Calculated properties

## initially bare monoclinic ZrO2(-111), after replacing 3.0 O per nm² by 2 Cl each, 1.33 nm² cell
r²SCAN+rVV10 results
remark: from a provisional projection
mean ICOHP per Cl-Zr bond, added Cl with 2 Zr neighbors: -2.87 eV
ICOBI-derived mean bond order of Cl–Zr bonds formed by added Cl having 2 Zr in the first coordination shell: 0.46